Within DFT-r2SCAN, a Ga atom (bonded to 5 O; 3.79 Å from the defect) at an O vacancy holding two H (charge +2; as one H on metal and a hydroxyl; the missing O was bonded to 1 In and 2 Ga; nearest metals Ga at 1.8 Å, In at 2.2 Å, Ga at 2.5 Å, Ga at 3.4 Å and Ga at 3.8 Å) in amorphous In-Ga-Zn oxide (In:Ga:Zn = 2:3:1) (remark: such values missed their lab check; a learned potential made the glass) is found to have a quadrupole interaction constant C_Q of the ⁷¹Ga nucleus of 17.6 MHz and an EFG asymmetry parameter η of 0.32. A Ga atom (with a share of the trapped electrons; neighbours O at 1.87, 1.90 and 1.94 Å; nearest metal Ga at 2.51 Å; 1.76 Å from the defect) at an O vacancy (charge 0; the missing O was bonded to 2 Ga and 1 Zn; nearest metals Ga at 1.6 Å, Ga at 1.8 Å, Zn at 2.5 Å, Zn at 3.0 Å and Zn at 3.4 Å) in a-GaZnO (Ga:Zn = 1:5) was studied in LAK on r2SCAN geometries (remark: such values missed their lab check; a learned potential made the glass), where its quadrupole interaction constant C_Q of the ⁷¹Ga nucleus equals -14.7 MHz and its EFG asymmetry parameter η equals 0.26. Within LAK on r2SCAN geometries, a Ga atom (bonded to 5 O at 1.87 to 2.01 Å) in amorphous In-Ga-Zn oxide (In:Ga:Zn = 1:3:2) (defect-free, quenched sample 6) (remark: such values missed their lab check; a learned potential made the glass) is found to have a quadrupole interaction constant C_Q of the ⁷¹Ga nucleus of 9.2 MHz. Within LAK on r2SCAN geometries, a Ga atom (bonded to 4 O; to 5 O without the defect; 2.60 Å from the defect) at an O vacancy (charge +2; the missing O was bonded to 2 Ga and 1 Zn; nearest metals Ga at 1.9 Å, Zn at 2.3 Å, Ga at 2.6 Å, Zn at 3.2 Å and Zn at 3.2 Å) in amorphous 1:2:1 indium-gallium-zinc oxide (remark: such values missed their lab check; a learned potential made the glass; the sign means little, as η is near 1) is found to have a quadrupole interaction constant C_Q of the ⁷¹Ga nucleus of 21.0 MHz. Within DFT-r2SCAN, a Ga atom (bonded to 4 O; 3.05 Å from the defect) at an O vacancy with one H 4.4 Å away (charge +1; as H on metal; the missing O was bonded to 1 In and 2 Ga; the metals nearest to the vacant site are Ga at 2.1 Å, Ga at 2.5 Å, In at 2.7 Å, In at 3.1 Å and Ga at 3.2 Å) in a-InGaO (In:Ga = 2:1) (remark: such values missed their lab check; a learned potential made the glass) is found to have a quadrupole interaction constant C_Q of the ⁷¹Ga nucleus of -7.5 MHz and an EFG asymmetry parameter η of 0.56. A Ga atom (bonded to 4 O at 1.82 to 1.86 Å) in a-InGaO (In:Ga = 1:5) (quenched structure 3, no defects) was studied in LAK on r2SCAN geometries (remark: such values missed their lab check; a learned potential made the glass), where its quadrupole interaction constant C_Q of the ⁷¹Ga nucleus equals -14.7 MHz. Within DFT-r2SCAN, a Ga atom (bonded to 4 O; 3.45 Å from the defect) at interstitial H (charge -1; as a hydroxyl; nearest metals Zn at 2.3 Å, Zn at 2.4 Å, In at 2.4 Å, Zn at 2.5 Å and Ga at 3.3 Å) in amorphous 2:1:2 indium-gallium-zinc oxide (remark: such values missed their lab check; a learned potential made the glass; it may ionize in a larger cell; metals trap two of the electrons, and in HSE06 such forms are almost never as stable as charge +1) is found to have a quadrupole interaction constant C_Q of the ⁷¹Ga nucleus of 7.6 MHz and an EFG asymmetry parameter η of 0.40. A Ga atom (bonded to 5 O; 3.85 Å from the defect) at an O vacancy with one H 2.4 Å away (charge -1; as H on metal; the missing O was bonded to 1 Ga and 2 Zn; the metals nearest to the vacant site are Zn at 1.5 Å, Ga at 1.6 Å, Zn at 1.6 Å, Zn at 3.5 Å and Ga at 3.6 Å) in InGaZnO4 in a low-density amorphous state at 5.24 g/cm³ was studied in HSE06 on r2SCAN geometries (remark: such values missed their lab check; a learned potential made the glass; metals trap two of the electrons, and in HSE06 such forms are almost never as stable as charge +1), where its quadrupole interaction constant C_Q of the ⁷¹Ga nucleus equals -8.8 MHz. Within DFT-r2SCAN, a Ga atom (bonded to 4 O; 3.93 Å from the defect) at an O vacancy (charge 0; the missing O was bonded to 3 Ga; nearest metals Ga at 1.4 Å, Ga at 1.6 Å, Ga at 2.3 Å, Ga at 3.1 Å and Ga at 3.6 Å) in Ga2O3 in the amorphous state (remark: such values missed their lab check; a learned potential made the glass; the sign means little, as η is near 1) is found to have a quadrupole interaction constant C_Q of the ⁷¹Ga nucleus of -25.2 MHz and an EFG asymmetry parameter η of 0.96. A Ga atom (bonded to 4 O and 1 H; to 5 O without the defect; 1.77 Å from the defect) at an O vacancy holding one H (charge +1; as H on metal; the missing O was bonded to 1 In, 2 Ga and 1 Zn; nearest metals Ga at 1.8 Å, Zn at 1.8 Å, In at 2.2 Å, Ga at 2.9 Å and In at 3.7 Å) in amorphous 2:1:1 indium-gallium-zinc oxide was studied in DFT-r2SCAN (remark: such values missed their lab check; a learned potential made the glass), where its quadrupole interaction constant C_Q of the ⁷¹Ga nucleus equals 32.6 MHz and its EFG asymmetry parameter η equals 0.35. Within LAK on r2SCAN geometries, a Ga atom (bonded to 6 O at 1.89 to 2.08 Å) in amorphous In-Ga-Zn oxide (In:Ga:Zn = 1:4:1) (defect-free, quenched sample 7) (remark: such values missed their lab check; a learned potential made the glass; the sign means little, as η is near 1) is found to have a quadrupole interaction constant C_Q of the ⁷¹Ga nucleus of -11.0 MHz. A Ga atom (bonded to 4 O; 2.45 Å from the defect) at interstitial H (charge +1; as a hydroxyl; nearest metals Ga at 2.2 Å, Ga at 2.4 Å, Zn at 2.5 Å, Zn at 2.7 Å and Zn at 2.9 Å) in amorphous Ga-Zn oxide (Ga:Zn = 1:2) was studied in DFT-r2SCAN (remark: such values missed their lab check; a learned potential made the glass), where its quadrupole interaction constant C_Q of the ⁷¹Ga nucleus equals 18.3 MHz and its EFG asymmetry parameter η equals 0.57.